TaNbP2 (Pc), (010) surface, 14.1 Å film by PBE => electron affinity 4.08 eV
rhombohedral Mg$_2$AsCl (R3m), (11-20) face, thickness t = 10.9 Å by HSE06 => electron affinity 3.47 eV